Simulation summary

According to rev-vdW-DF2, 2H-WS2 [P63/mmc] has an effective mass of electrons of 0.53 m_e.